Computed values

DFT-PBEsol gives C2CoSc (Amm2, orthorhombic) a density of states within about 0.4 eV of the Fermi energy of 0.434 states/eV per atom, an isotropic shear modulus μ (Hill approximation) of 106.3 GPa, an E_Hill of 270.4 GPa, a Poisson's ratio νH in the Hill approximation of 0.271, a vL (polycrystal) of 8.068 km s⁻¹ and a vt (polycrystal) of 4.520 km s⁻¹. r2SCAN+D3(BJ) gives S2Se2SnTi (Cm, monoclinic) (superlattice with a 1 + 1 repeat) a density of states within about 0.4 eV of the Fermi energy of 0.223 states/eV per atom. HSE06+D3(BJ) gives sudovikovite (PtSe2) a density of states within about 0.4 eV of the Fermi energy of 0.132 states/eV per atom. DFT (r2SCAN) gives Ca3Sr3Zn2 (Pmmm, orthorhombic) (superlattice with a 1 + 1 repeat) a density of states within about 0.4 eV of the Fermi energy of 0.903 states/eV per atom. r2SCAN+rVV10 gives Pt2TeSeS2 (P3m1) (2 + 2 superlattice) a density of states within about 0.4 eV of the Fermi energy of 0.223 states/eV per atom. AM05 gives NNbTaZr (P4mm, tetragonal) (superlattice with a 1 + 1 repeat) a density of states within about 0.4 eV of the Fermi energy of 0.739 states/eV per atom. DFT (r2SCAN) predicts that PtRh3 (I4/mmm, tetragonal) has a density of states within about 0.4 eV of the Fermi energy of 1.467 states/eV per atom. r2SCAN+SOC predicts that Ba3Pd8Pt (R-3m, rhombohedral) has a density of states within about 0.4 eV of the Fermi energy of 0.618 states/eV per atom.